First-principles data

| crystal | space group | case | theory | remark | result |
|---|---|---|---|---|---|
| initially bare monoclinic ZrO2(-111), after replacing 5.3 O per nm² by 2 Cl each | - | 1.33 nm² cell | r²SCAN+rVV10 | a rebuilt layer, which a real surface needn't reach; from a provisional projection | baseline mean ICOHP per surviving Zr–O back bond, prior to modification, surface Zr that goes on to bond 1 added Cl -4.14 eV; ICOHP_avg,after of retained Zr–O back bonds for surface Zr coordinated by 1 added Cl -4.19 eV |
| β-gallium oxide | C2/m | gold atom occupying a gallium lattice site (AuGa), 4i Wyckoff site, 6 O neighbours, mean distance 2.00 Å | DFT-HSE06 | - | ZPL position for electron capture by a center of charge +1 2.21 eV; reorganization energy for electron capture by the q = +1 defect 1.23 eV; mean phonon energy ħω for electron capture at q = +1 63 meV; Huang–Rhys factor (lower bound) for electron capture in the +1 charge state 19.6; classical CC-diagram barrier to nonradiative electron trapping by a defect of charge +1 0.19 eV; emission peak energy for radiative electron capture in charge state +1 0.97 eV |
| aqueous-phase displacement of H2O from the [VCl(H2O)5]²⁺ ion by Cl⁻ to form [VCl2(H2O)4]⁺ | - | - | PBE0-D3(BJ)/SMD//B3LYP-D4 with no outer waters | the same calculation in ωB97M-V/SMD missed its lab check; the method's mean absolute error on like measurements is 8.8 log units | log10 of the complex formation constant at 25 °C 8.7 |
| reaction Ni(iPr-amd)* → Ni(CH3CH(CH3)NC(CH2)NCH(CH3)CH3)* + H* on Si-terminated NiSi2(111) | - | iPr-amd: N,N'-diisopropylacetamidinate | harmonic transition-state theory on rev-vdW-DF2 | this method missed its lab check on barriers; the barrier may be too low, as DFT didn't follow the whole path | log10 of the forward rate constant in s⁻¹ at 200 °C -1.4; log10 of the forward rate constant in s⁻¹ at 300 °C 1.0; log10 of the forward rate constant in s⁻¹ at 400 °C 2.8; lg(k_rev/s⁻¹) at 300 °C, site-normalised, unit coverages 7.0 |
| gas-phase dissociative electron attachment e⁻ + HMe-amd → CH3NCCH3 + NHMe⁻ | - | parent molecule: N,N'-dimethylacetamidine | B2GP-PLYP-D3(BJ)//ωB97X-D3(BJ) | not checked against measurements | thermochemical threshold at 0 K 3.45 eV |
| Pd2B | Pnnm | - | r²SCAN+rVV10//rev-vdW-DF2 | not checked against measurements; counts from a falsely ferromagnetic state of an element | enthalpy of formation at 298 K (harmonic approximation) -0.281 eV atom⁻¹ |
| YAg | Pm-3m | - | r²SCAN + Boltzmann transport with electron-phonon scattering | this method missed its lab check | intrinsic (phonon-limited) resistivity ρ at 295 K 17.5 uOhm cm; EMFP at 295 K (ρλ product / phonon-limited resistivity) 7.17 nm |
| zinc sulfide | F-43m | 90° Shockley partial, b = 1/6⟨112⟩, line direction ⟨110⟩, slip plane (111), lowest-energy core found, periodic dislocation dipole, core separation 18 Å | HSE06 on r²SCAN geometries | this method missed its lab check | E_HOMO − E_VBM(bulk) over both dislocation cores, with bulk Eg = 3.38 eV 1.71 eV; E_LUMO − E_VBM(bulk), lowest over both cores (bulk Eg = 3.38 eV) 2.75 eV |
| Si(100)-(2×1), with one H on each dimer atom, carrying the product of Si-H* + MoCl5 → Si-MoCl4* + HCl | - | H2 adsorbed, in-plane cell area 1.18 nm², pressure of the gas 10 Pa | transition-state theory on optB88-vdW//r²SCAN+rVV10 | not checked against measurements | log10 of the equilibrium site occupancy (fraction of sites) by the intact molecule at 250 °C, neglecting reactions -6.9 |
| the reaction NH2* → NH* + H* on Al/Rh-terminated RhAl(110) | - | - | rev-vdW-DF2 | not checked against measurements | reaction energy with each species adsorbed separately -0.23 eV |
| homogeneous gas reaction Nb(CH3)3Cl2 + H → Nb(CH3)3Cl + HCl (abstraction by H) | - | - | ωB97X-D3(BJ) | - | length of the reacting Nb–Cl bond in the first reactant 2.32 Å; Mayer bond index for the Nb-Cl bond that reacts in the first reactant 1.15; first reactant's Hirshfeld charge on niobium 0.79 e |
| diamond-cubic germanium | Fd-3m | phosphorus–arsenic complex (PGe–AsGe), most stable configuration of each charge state | DFT-r2SCAN | the pair may not be bound; one charge would lose its carrier to a band | trap level Et − Ev (2+/1+) -0.03 eV; rate of change with pressure of ET − EV for the (+2/+1) level 6 meV/GPa; pressure coefficient of the energy separation from the (+2/+1) level up to the CBM 40 meV/GPa |
| monoclinic HfO2 | P21/c | Be on Hf's site, net spin 0 μB at charge 0 and 1 μB at charge -1, in a metastable form at charge -1 | DD-r²SCAN | it has rearranged away from the named sites; the same atoms are lower as another defect; one charge is never the lowest (negative U); one vibration describes it poorly; from an extrapolated curve; such values missed their lab check | Huang–Rhys factor on the q = 0 potential energy surface, starting from the q = -1 structure 36 |
| gaseous GaMe2(CH2Ph) | - | name: (benzyl)dimethylgallium | ωB97M-V//ωB97X-D3(BJ) | - | IE_v 8.02 eV |
| amorphous In-Ga-Zn oxide (In:Ga:Zn = 1:1:4) | - | In atom (bonded to 6 O; 3.80 Å from the defect) at an O vacancy holding one H (charge -1; as H on metal; the missing O was bonded to 1 In and 2 Zn; nearest metals Zn at 1.9 Å, Zn at 1.9 Å, In at 2.5 Å, Zn at 3.0 Å and Ga at 3.1 Å) | DFT-r2SCAN | not checked against measurements; a learned potential made the glass; metals trap two of the electrons, and in HSE06 such forms are almost never as stable as charge +1; includes a lasting rearrangement of the glass; without the cell's charged background, about 0.2 eV higher per unit of positive charge; with the core hole its sign may differ | initial-state In 1s core-level binding energy shift relative to the In average in the defect-free film -0.29 eV; In 1s binding energy shift without final-state effects, relative to the same atom in the absence of the defect 0.00 eV |
| Σ7 (321)[-111] symmetric tilt grain boundary in fcc Au | - | - | RPBE | not checked against measurements | W_sep 1.01 J m⁻² |